SrIr$_{3}$Ga$_{4}$ (No. 123) | r2SCAN | mean Bader effective charge Q$_{B}$ of Sr: 1.42 e | mean Bader effective charge Q$_{B}$ of Ir: -1.27 e | mean Bader effective charge Q$_{B}$ of Ga: 0.59 e
KNiAu3(CN)6 (P312) | r2SCAN | mean Bader effective charge Q$_{B}$ of K: 0.89 e | mean Bader effective charge Q$_{B}$ of Ni: 1.40 e | mean Bader effective charge Q$_{B}$ of Au: 0.34 e | mean Bader effective charge Q$_{B}$ of C: 0.89 e | mean Bader effective charge Q$_{B}$ of N: -1.44 e
CsIn$_{4}$Cl$_{5}$ (No. 12) | r2SCAN+rVV10 | mean Bader effective charge Q$_{B}$ of Cs: 0.85 e | mean Bader effective charge Q$_{B}$ of In: 0.77 e | mean Bader effective charge Q$_{B}$ of Cl: -0.79 e
KBa$_{2}$TcO$_{6}$ (No. 14) | r2SCAN | mean Bader effective charge Q$_{B}$ of K: 0.82 e | mean Bader effective charge Q$_{B}$ of Ba: 1.63 e | mean Bader effective charge Q$_{B}$ of Tc: 2.74 e | mean Bader effective charge Q$_{B}$ of O: -1.14 e
C$_{7}$H$_{4}$N$_{2}$O$_{2}$Se (No. 4) | r2SCAN+rVV10 | mean Bader effective charge Q$_{B}$ of C: 0.12 e | mean Bader effective charge Q$_{B}$ of H: 0.11 e | mean Bader effective charge Q$_{B}$ of O: -0.50 e | mean Bader effective charge Q$_{B}$ of N: -0.48 e | mean Bader effective charge Q$_{B}$ of Se: 0.68 e
Rb$_{2}$PaMoO$_{6}$ (No. 139) | r2SCAN | mean Bader effective charge Q$_{B}$ of Rb: 0.84 e | mean Bader effective charge Q$_{B}$ of Pa: 2.91 e | mean Bader effective charge Q$_{B}$ of Mo: 2.62 e | mean Bader effective charge Q$_{B}$ of O: -1.20 e
SmRh$_{4}$B$_{4}$ (No. 137) | r2SCAN | mean Bader effective charge Q$_{B}$ of Sm: 1.71 e | mean Bader effective charge Q$_{B}$ of Rh: -0.31 e | mean Bader effective charge Q$_{B}$ of B: -0.12 e
(NH4)2CrF5·6H2O (P-3c1) | r2SCAN+U+rVV10 | mean Bader effective charge Q$_{B}$ of N: -1.25 e | mean Bader effective charge Q$_{B}$ of H: 0.61 e | mean Bader effective charge Q$_{B}$ of Cr: 1.97 e | mean Bader effective charge Q$_{B}$ of O: -1.28 e | mean Bader effective charge Q$_{B}$ of F: -0.80 e
Sr$_{4}$AuGa$_{3}$ (No. 25) | r2SCAN | mean Bader effective charge Q$_{B}$ of Sr: 1.29 e | mean Bader effective charge Q$_{B}$ of Au: -1.64 e | mean Bader effective charge Q$_{B}$ of Ga: -1.18 e
LiBaUSe$_{3}$ (No. 11) | r2SCAN+rVV10 | mean Bader effective charge Q$_{B}$ of Li: 0.86 e | mean Bader effective charge Q$_{B}$ of Ba: 1.45 e | mean Bader effective charge Q$_{B}$ of U: 1.82 e | mean Bader effective charge Q$_{B}$ of Se: -1.38 e
ZrWB$_{2}$ (No. 38) | r2SCAN | mean Bader effective charge Q$_{B}$ of Zr: 1.57 e | mean Bader effective charge Q$_{B}$ of W: 0.35 e | mean Bader effective charge Q$_{B}$ of B: -0.96 e
BaYAuTe$_{2}$Se (No. 63) | r2SCAN+rVV10 | mean Bader effective charge Q$_{B}$ of Ba: 1.41 e | mean Bader effective charge Q$_{B}$ of Y: 1.90 e | mean Bader effective charge Q$_{B}$ of Au: -0.32 e | mean Bader effective charge Q$_{B}$ of Te: -1.00 e | mean Bader effective charge Q$_{B}$ of Se: -1.00 e
Eu(SO$_{4}$)(OH) (No. 14) | r2SCAN | mean Bader effective charge Q$_{B}$ of Eu: 2.24 e | mean Bader effective charge Q$_{B}$ of H: 0.60 e | mean Bader effective charge Q$_{B}$ of S: 4.12 e | mean Bader effective charge Q$_{B}$ of O: -1.39 e
Ge$_{3}$Se$_{4}$ (No. 12) | r2SCAN | mean Bader effective charge Q$_{B}$ of Ge: 0.79 e | mean Bader effective charge Q$_{B}$ of Se: -0.59 e
Pd17In4Se4 (I4/m) | r2SCAN | mean Bader effective charge Q$_{B}$ of Pd: -0.16 e | mean Bader effective charge Q$_{B}$ of In: 0.84 e | mean Bader effective charge Q$_{B}$ of Se: -0.16 e
Y2WCrC3 (Cm) | r2SCAN | mean Bader effective charge Q$_{B}$ of Y: 1.73 e | mean Bader effective charge Q$_{B}$ of W: 0.94 e | mean Bader effective charge Q$_{B}$ of Cr: 1.01 e | mean Bader effective charge Q$_{B}$ of C: -1.80 e
ZrPd$_{6}$Sb (No. 123) | r2SCAN | mean Bader effective charge Q$_{B}$ of Zr: 1.82 e | mean Bader effective charge Q$_{B}$ of Pd: -0.39 e | mean Bader effective charge Q$_{B}$ of Sb: 0.54 e
YZr$_{3}$F$_{15}$ (No. 15) | r2SCAN | mean Bader effective charge Q$_{B}$ of Y: 2.45 e | mean Bader effective charge Q$_{B}$ of Zr: 2.93 e | mean Bader effective charge Q$_{B}$ of F: -0.75 e
Y$_{3}$ScC$_{2}$S$_{2}$ (No. 156) | r2SCAN | mean Bader effective charge Q$_{B}$ of Y: 1.87 e | mean Bader effective charge Q$_{B}$ of Sc: 1.80 e | mean Bader effective charge Q$_{B}$ of C: -2.25 e | mean Bader effective charge Q$_{B}$ of S: -1.44 e
Y$_{2}$Zn$_{2}$Te (No. 187) | r2SCAN | mean Bader effective charge Q$_{B}$ of Y: 1.69 e | mean Bader effective charge Q$_{B}$ of Zn: -0.97 e | mean Bader effective charge Q$_{B}$ of Te: -1.44 e
Cu$_{4}$PtO$_{5}$ (No. 10) | r2SCAN+U | mean Bader effective charge Q$_{B}$ of Cu: 1.11 e | mean Bader effective charge Q$_{B}$ of Pt: 0.88 e | mean Bader effective charge Q$_{B}$ of O: -1.06 e
Mn$_{3}$CoSi (No. 198) | r2SCAN | mean Bader effective charge Q$_{B}$ of Mn: 0.39 e | mean Bader effective charge Q$_{B}$ of Co: -0.78 e | mean Bader effective charge Q$_{B}$ of Si: -0.39 e
KMn(HCO2)3 (C2/c) | r2SCAN+U | mean Bader effective charge Q$_{B}$ of K: 0.90 e | mean Bader effective charge Q$_{B}$ of Mn: 1.62 e | mean Bader effective charge Q$_{B}$ of H: 0.04 e | mean Bader effective charge Q$_{B}$ of C: 1.74 e | mean Bader effective charge Q$_{B}$ of O: -1.30 e
LaSc$_{2}$Pd$_{9}$ (No. 123) | r2SCAN | mean Bader effective charge Q$_{B}$ of La: 1.44 e | mean Bader effective charge Q$_{B}$ of Sc: 1.67 e | mean Bader effective charge Q$_{B}$ of Pd: -0.53 e